Computed values

PtAg8 in I4/mmm was studied in DFT-PBEsol, where its compression modulus equals 133 GPa.